compound & symmetry & system & theory & result \\
\hline
Ti2MnFe & P4/mmm, #123 & - & PBEsol & a 2.928 angstrom; c-axis lattice parameter 5.868 angstrom; theoretical density 6.819 g/cm3; mean nearest-neighbor separation 2.537 angstrom; separation of the closest pair of atoms 2.537 angstrom \\
SnPtS2Se2 & - & sheet & HSE06 & a 3.677 angstrom; b lattice parameter 6.342 angstrom; distance between the outermost atomic planes 2.878 angstrom \\
CaAg3In & I4mm, #107 & - & r2SCAN & a 4.184 angstrom; c-axis lattice parameter 12.94 angstrom; theoretical density 7.018 g/cm3; mean nearest-neighbor separation 2.843 angstrom; separation of the closest pair of atoms 2.730 angstrom \\
MgTi2Pd9 & P4/mmm, #123 & - & r2SCAN & a 3.907 angstrom; c-axis lattice parameter 11.73 angstrom \\
Ti2Te3 & C2/m & - & r2SCAN & a 14.46 angstrom; b lattice parameter 3.954 angstrom; c-axis lattice parameter 10.47 angstrom; theoretical density 6.245 g/cm3; mean nearest-neighbor separation 2.749 angstrom; lattice angle β of the conventional cell 121.8 degrees \\
B2 CoFe & Pm-3m, #221 & Ge at the Co position, 1 in 16 & PBEsol & a 2.805 angstrom; average distance from the dopant site to its 8 nearest neighbors 2.459 angstrom; atomic volume change ΔΩ/Ω0 0.357 % \\
orthorhombic GdAlO3 & - & Zn at the Al position, 1 in 8 & PBEsol & a 5.372 angstrom; b lattice parameter 7.447 angstrom; c-axis lattice parameter 5.240 angstrom; average distance from the dopant site to its 6 nearest neighbors 2.017 angstrom; atomic volume change ΔΩ/Ω0 1.678 % \\
LaAu7Zn5 & C2, #5 & Cu at the Au position (next to 9 Au, 1 La and 4 Zn), 1 in 14 & r2SCAN & a 10.47 angstrom; b lattice parameter 9.182 angstrom; c-axis lattice parameter 5.223 angstrom; average distance from the dopant site to its 14 nearest neighbors 3.014 angstrom; atomic volume change ΔΩ/Ω0 -1.079 % \\
Mn2CoPtNi8 & P2/m, #10 & - & PBEsol & a 5.010 angstrom; b lattice parameter 3.522 angstrom; c-axis lattice parameter 7.906 angstrom \\
NbPd12Sn3 & P4/mmm, #123 & Sb at the Sn position (site 2 of 2), 1 in 6 & r2SCAN & a 3.985 angstrom; c-axis lattice parameter 15.99 angstrom; average distance from the dopant site to its 12 nearest neighbors 2.849 angstrom; atomic volume change ΔΩ/Ω0 0.232 % \\
HfMoGe & P31m & Zr substituting for Hf, 1 in 9 & r2SCAN & a 7.141 angstrom; c-axis lattice parameter 3.492 angstrom; average distance from the dopant site to its 11 nearest neighbors 2.934 angstrom; atomic volume change ΔΩ/Ω0 0.238 % \\
α-Ge & - & Ru at a substitutional site, 1 in 54 & r2SCAN & a 5.667 angstrom; average distance from the dopant site to its 4 nearest neighbors 2.383 angstrom; atomic volume change ΔΩ/Ω0 -0.350 % \\